Computed values

1. ordered Hf0.75Zr0.25S2 (P-4m2, tetragonal), lattice parameters set to Hf3TiS8 values: HSE06 theoretical lowest direct bandgap 1.494 eV